Computed values

RPBE//r2SCAN+rVV10 predicts that the reaction OctSH → C8H17S* + H* (OctSH = 1-octanethiol) on bare (110) face of tungsten (lateral cell area: 1.48 nm²) (remark: not checked against measurements) has a reaction energy (from the separated reactants to the adsorbed products, with the surface annealed) of -1.83 eV.